Calculated properties

Formula; Space group; Case; Functional; Result
Ga4BaO7; #15; -; HSE06; "calculated max. energy gap near EF 4.246 eV; calculated ε(lowest unoccupied) − ε(highest occupied) 4.246 eV"
WTaS2Se2; -; Sb-on-Se substitution (next to 1 Ta and 2 W) in a sheet, sublattice concentration 1/12; PET-OMAD-S (machine-learned potential); energy of substitution 1.75 eV
BaCa2MgSnSiO8; P3; -; rigid-ion Morse (force field); cell volume per atom 13.8 Å³ per atom
AlGaP2; #166; (11-20)-oriented surface, t_film = 5.8 Å; r2SCAN+rVV10; γ_surf 1.21 J m⁻²
ZnMgTe2; #33; (010)-oriented surface, t_film = 13.3 Å; OFR2; calculated lowest direct bandgap 2.417 eV
InZnAuBa; #160; Hg-on-In substitution, sublattice concentration 1/8; AM05; N(E) within ~0.4 eV of EF 0.644 states/eV per atom
BaSr3Sn2Te6; P1; -; PET-MAD-S 1.6 (machine-learned potential); E_form -1.45 eV/atom
Ag3NO3Se; #161; Ge-on-N substitution, sublattice concentration 1/4; r2SCAN+D3(BJ)-ATM; energy of substitution -0.05 eV